Calculated properties

r²SCAN gives YTaAg2Cu8 [R3m] (+1% biaxial strain in the (0001) plane) a density of states within about 0.4 eV of the Fermi energy of 0.417 states/eV per atom, a total energy per atom referenced to zero strain of 2.163 meV atom⁻¹ and a mean in-plane stress σ∥ (positive = tensile) of 2.555 GPa.